{"compound": "Mn11Co3Au6", "space_group": "P4mm", "method": "DFT-r2SCAN", "largest site-resolved magnetic moment [Bohr magnetons]": 3.93, "magnetisation μ0M [T]": 0.19, "abs(P(EF)) [%]": 40, "energetic preference for ferromagnetism over the lowest-lying alternative ordering [meV per magnetic atom]": -120}
{"compound": "Mg₃Y₄Si₂", "space_group": "Amm2", "method": "DFT-r2SCAN", "largest site-resolved magnetic moment [Bohr magnetons]": 0.31, "magnetisation μ0M [T]": 0.00, "abs(P(EF)) [%]": 0.00, "energetic preference for ferromagnetism over the lowest-lying alternative ordering [meV per magnetic atom]": -13}